Calculated properties

formula, system, method, ²⁷Al C_Q [MHz], spin-up minus spin-down electron count in the atom's Voronoi cell [electrons]
w-AlN, "C_Al, charge 0, spin 1/2, about Cs symmetry, nucleus: Al with 4 N at 1.85 to 1.99 Å, 3.06 Å from the atom with the most spin, mean of 2 alike", PBEsol on HSE06 geometries, 6.90, 0.014